Calculated properties

amorphous ternary oxide containing indium and gallium in a mole ratio of 1 to 5, Ga atom (bonded to 5 O; 3.66 Å from the defect) at an O vacancy holding one H (charge -1; as H on metal; the missing O was bonded to 1 In and 2 Ga; nearest metals Ga at 1.6 Å, Ga at 2.0 Å, In at 2.2 Å, Ga at 3.3 Å and Ga at 3.3 Å) by r2SCAN (remark: not checked against measurements; a learned potential made the glass; metals trap two of the electrons, and in HSE06 such forms are almost never as stable as charge +1; without the cell's charged background, about 0.2 eV higher per unit of positive charge; with the core hole its sign may differ) -> initial-state Ga 1s binding-energy shift (relative to its element's mean in the defect-free film) -0.09 eV, initial-state Ga 1s binding-energy shift (relative to the same atom without the defect) 0.16 eV
chlorinated monoclinic HfO2(-111), with 2.3 terminal Cl and 6.9 bridging Cl per nm², O atom (bonded to H and C; donating an H bond to Cl) of intact adsorbed HCOOH, coverage 0.76 per nm² by PBEsol ΔSCF on r2SCAN+rVV10 geometries (remark: not checked against measurements) -> core-level O 1s binding-energy shift (relative to O bonded to H and C in gaseous HCOOH) -0.73 eV
rutile SnO2, silver-for-tin substitution (Ag(Sn)), total magnetic moment 1 μB for q = 0 and 2 μB for q = -1 by HSE06 (remark: from an extrapolated curve; such barriers missed their lab check, and real ones can be far lower) -> classical capture barrier from the configuration-coordinate curves (hole capture at charge -1) 0.17 eV
amorphous InGaZnO4 with 6.9 OH per nm², band of the O-H stretch of OH bonded to Ga and Hf (one mode per cell) at the reacting site after the step O-H* + HfCl4 → O-HfCl3* + HCl, 1.2 nm² cell by r2SCAN+rVV10 (remark: not checked against measurements; one small patch, and a learned potential made the glass; the product may have lower forms) -> infrared intensity (per cell, field normal to the surface) 15 km/mol
product complex for the gas-phase ligand-exchange reaction HfI4 + Ga(CH3)3 → Hf(CH3)I3 + Ga(CH3)2I, spin singlet by PW6B95-D3(BJ)//ωB97X-D3(BJ) (remark: not checked against measurements) -> enthalpy at 298 K relative to the separated reactants -51.8 kJ/mol
NH2/NH-terminated β-Si3N4(0001) (6.0 NH2 nm⁻², 6.0 NH nm⁻²), band of the antisymmetric deformation of CH3 bonded to C (mixed with the scissor of CH2 bonded to two C; 3 modes per cell) at the reacting site after the step N-H* + Si(nPr)(OMe)3 → N-Si(nPr)(OMe)2* + MeOH, slab model with a cell area of 1.5 nm² by rev-vdW-DF2 (remark: not checked against measurements; the product may have lower forms) -> infrared intensity (per cell, field normal to the surface) 4.7 km/mol
alpha-cristobalite SiO2 (101) surface carrying 4.9 × 10¹⁴ single silanols/cm², band of the Si-O stretch of OH bonded to Si (mixed with the bend of OH bonded to Si; the lower in wavenumber of 2 such; one mode per cell) at the reacting site after the step O-MoCl4* + BEt3 → O-MoEtCl3* + BEt2Cl (earlier: MoCl5 binds at O-H and loses Cl as HCl), slab model with a cell area of 1.6 nm² by PBEsol (remark: not checked against measurements; the product may have lower forms) -> infrared intensity (per cell, field normal to the surface) 39 km/mol
gas-phase reaction Sc(OMe)3 → Sc(OMe)2 + OMe by a collision-limit estimate on CCSD(T)//PBE0-D3(BJ) (remark: not checked against measurements) -> log10 of an upper bound on the high-pressure rate constant in s⁻¹ (200 °C) -35.1, log10 of an upper bound on the high-pressure rate constant in s⁻¹ (300 °C) -25.7, log10 of an upper bound on the high-pressure rate constant in s⁻¹ (400 °C) -19.0
wurtzite AlN, pair made of a scandium-for-aluminum substitution and a carbon-for-nitrogen substitution (Sc(Al)–C(N)), charge +3, C1 symmetry, atom: the defect's C, with 1 N, 2 Al and 1 Sc as neighbours by r2SCAN -> on-site force constant (stiffest axis, with all other atoms held) 35.9 eV/Å², on-site force constant (middle axis, with all other atoms held) 19.7 eV/Å², on-site force constant (softest axis, with all other atoms held) 8.06 eV/Å²
initially bare Al(100), after adsorbing 9.4 Br per nm², 1.27 nm² cell by r2SCAN+rVV10 (remark: a rebuilt layer, which a real surface needn't reach) -> mean Bader charge before the modification (lifted surface Al bonded to 4 Br of the added atoms) 0.00 e, mean Bader charge after the modification (lifted surface Al bonded to 4 Br of the added atoms) 2.37 e
wurtzite BeO containing 50 at.% zinc relative to total cations, fully relaxed Be24Zn24O48 supercell, one special quasi-random structure by r2SCAN+rVV10 -> mean bond length of Be 1.670 Å
HfZrO4 (space group Pc, no. 7), pair made of a tungsten-for-hafnium substitution and a magnesium-for-hafnium substitution (W(Hf)–Mg(Hf)), ordered alloy, lowest-energy configuration for each charge state by DD-r2SCAN (remark: the supercell may bias an open shell's anisotropy; not checked against measurements) -> slope of the formation energy with tensile biaxial strain in the (001) plane (charge -1, Fermi level at the valence band top) 65 meV/%, slope of the formation energy with tensile strain under uniaxial stress along [100] (charge -1, Fermi level at the valence band top) 34 meV/%
elementary step CCHCHCCHC* → CCHCHC* + CHC* on RuAl(110) with mixed Al/Ru termination by rev-vdW-DF2 -> C-C distance in the transition state (breaking bond) 1.95 Å, magnitude of the transition state's imaginary frequency (rigid slab) 427 cm-1, net Bader charge on the adsorbate in the transition state -2.38 e, zero-point correction to the forward barrier -0.09 eV
amorphous ternary oxide containing gallium and zinc in a mole ratio of 1 to 2, Zn atom (neighbours O at 1.93, 2.00 and 2.01 Å; H at 1.59 Å; nearest metal Zn at 2.74 Å; 1.59 Å from the defect) at an O vacancy holding one H (charge -1; as H on metal; the missing O was bonded to 1 Ga and 3 Zn; nearest metals Ga at 1.7 Å, Zn at 1.9 Å, Zn at 2.1 Å, Zn at 2.3 Å and Ga at 3.5 Å) by r2SCAN ΔSCF (remark: not checked against measurements; a learned potential made the glass; metals trap two of the electrons, and in HSE06 such forms are almost never as stable as charge +1; without the cell's charged background, about 0.2 eV higher per unit of positive charge) -> core-level Zn 2p binding-energy shift (relative to its element's mean in the defect-free film) -0.10 eV
W (space group Im-3m, no. 229), W-site V impurity at the screw dislocation (b = 1/2⟨111⟩), b = 1/2⟨111⟩, line direction ⟨111⟩, defect spacing of 8.2 Å along the line by RPBE on PBEsol geometries (remark: the same calculation in r2SCAN missed its lab check) -> binding energy to the dislocation (positive if they attract) 0.04 eV
gas-phase proton-transfer reaction Ti(CH3)Cl3 + HI → TiCl3I + CH4 by transition-state theory with Eckart tunneling on r2SCAN-D4//ωB97X-D3(BJ) (remark: the same calculation in ωB97M-V missed its lab check on rates) -> log10 of the rate constant in cm³ molecule⁻¹ s⁻¹ (100 °C, high-pressure limit) -20.5, log10 of the rate constant in cm³ molecule⁻¹ s⁻¹ (200 °C, high-pressure limit) -19.1, log10 of the rate constant in cm³ molecule⁻¹ s⁻¹ (300 °C, high-pressure limit) -18.1, log10 of the rate constant in cm³ molecule⁻¹ s⁻¹ (400 °C, high-pressure limit) -17.4
solid Pd(C11H21N2)(allyl) (C11H21N2 has SMILES CC(=CC(C)=NC(C)C)[N-]C(C)C), molecular crystal, space group P21/c, 4 formula units per primitive cell by r2SCAN-D4//rev-vdW-DF2 (remark: the same calculation in rev-vdW-DF2 missed its lab check on differences between like compounds) -> static sublimation energy (no vibrations) 109.9 kJ/mol, sublimation enthalpy at 298 K (estimated as the static energy minus 2RT) 105.0 kJ/mol, D4 dispersion part of the static sublimation energy 71.1 kJ/mol
wurtzite GaN (space group P63mc), interstitial Rh, charge 0, spin 1/2, about C1 symmetry, nucleus: Rh with 3 N at 1.92 to 2.29 Å and 5 Ga at 2.21 to 2.62 Å, part of the defect and with the most spin by DD-PBE0 on HSE06 geometries (remark: transition-metal guests' couplings missed their lab check; the orbital term is left out, and may be large) -> isotropic ¹⁰³Rh hyperfine coupling a 36.5 MHz, axial ¹⁰³Rh hyperfine coupling b (A∥ = a + 2b) 19.3 MHz
amorphous indium gallium zinc oxide with an atomic ratio of In:Ga:Zn = 1:1:2, O atom (bonded to 1 In, 1 Ga and 1 Zn; 3.14 Å from the defect) at interstitial H (charge +1; as a hydroxyl; nearest metals Ga at 2.5 Å, In at 2.7 Å, Zn at 2.7 Å, Zn at 2.7 Å and Zn at 2.9 Å) by r2SCAN (remark: not checked against measurements; a learned potential made the glass; without the cell's charged background, about 0.2 eV higher per unit of positive charge; with the core hole its sign may differ) -> initial-state O 1s binding-energy shift (relative to its element's mean in the defect-free film) 0.21 eV, initial-state O 1s binding-energy shift (relative to the same atom without the defect) 0.12 eV
amorphous Ga-Zn oxide (Ga:Zn = 2:1), 24 Zn atoms, defect-free, quenched sample 5 by r2SCAN (remark: not checked against measurements; a learned potential made the glass) -> standard deviation over atoms of the initial-state Zn 1s shift 0.26 eV, lowest initial-state Zn 1s binding-energy shift (relative to their mean) -0.41 eV, highest initial-state Zn 1s binding-energy shift (relative to their mean) 0.56 eV
clean rutile TiO2(110), ordered monolayer of the amine C10H6F17N (R-NH2 → RNH2*, R = 1H,1H,2H,2H-perfluorodecyl), areal density 3.49 nm⁻², 2-molecule supercell by r2SCAN+rVV10 on rev-vdW-DF2 geometries (remark: not checked against measurements; sensitive to the slab's thickness) -> reaction energy per molecule (from the uncoated surface and the gas, negative if favourable) -2.10 eV
c-In2O3, manganese-for-indium substitution (Mn(In)), 6-fold O-coordinated In site, mean distance 2.18 Å, total magnetic moment 3 μB for q = +1 and 4 μB for q = 0, metastable configuration for q = 0 by DD-r2SCAN (remark: the host also self-traps holes; such values missed their lab check) -> emission width at 0 K (hole capture at charge 0) 0.49 eV
amorphous ternary oxide containing gallium and zinc in a mole ratio of 1 to 1, Zn atom (bonded to 4 O; 2.92 Å from the defect) at an O vacancy holding two H (charge +2; as one H on metal and a hydroxyl; the missing O was bonded to 1 Ga and 2 Zn; nearest metals Ga at 1.7 Å, Zn at 2.1 Å, Zn at 2.1 Å, Zn at 2.9 Å and Zn at 3.8 Å) by r2SCAN (remark: not checked against measurements; a learned potential made the glass; without the cell's charged background, about 0.2 eV higher per unit of positive charge; with the core hole its sign may differ) -> initial-state Zn 1s binding-energy shift (relative to its element's mean in the defect-free film) 0.24 eV, initial-state Zn 1s binding-energy shift (relative to the same atom without the defect) 0.14 eV
gas-phase dissociative ionization e⁻ + Ta(NtBu)Br → TaBr + NtBu⁺ (rearranged) + 2 e⁻ by CCSD(T)//ωB97X-D3(BJ) (remark: not checked against measurements; includes a large, rough spin-orbit shift; a ground state's spin is unsure) -> thermochemical threshold energy at 0 K 12.27 eV